First-principles data

- SrMoS4 [I41/amd], +1.5% (001) biaxial strain: DFT-HSE06 mean electron mass 0.61 electron masses